First-principles data

tetragonal nickel chromite, lithium dopant on a nickel site, 1 of 4 replaced
functional: PBEsol
remark: doubtful
substitutional energy: -3.3 eV

Cd3SSeTe [Cc, #9], bismuth dopant on a tellurium site, 1 of 6 replaced
functional: r2SCAN
substitutional energy: 2.2 eV

NiCo2Fe13 [P4/mmm, #123], palladium dopant on a cobalt site (site 1 of 2), 1 of 4 replaced
functional: PBEsol
substitutional energy: 0.7 eV

Ir6Ta7 [R-3m, #166], tungsten dopant on a tantalum site (15-fold site), 1 of 28 replaced
functional: r2SCAN
substitutional energy: 1.0 eV

NiAs-type titanium monosulfide, antimony dopant on a titanium site, 1 of 18 replaced
functional: r2SCAN
substitutional energy: 5.5 eV

SiBi3S6 [Cmc2_1, #36], gallium dopant on a silicon site, 1 of 4 replaced
functional: rVV10
remark: doubtful: it includes the strain energy of another functional's geometry
substitutional energy: -0.6 eV

Al7P5As2 [Cm], In substituting for Al (site 6 of 7), 1 in 21
functional: PBEsol
substitutional energy: 0.8 eV

AlPtNb6 [Pm-3, #200], zinc dopant on an aluminum site, 1 of 4 replaced
functional: r2SCAN+SOC
substitutional energy: 0.8 eV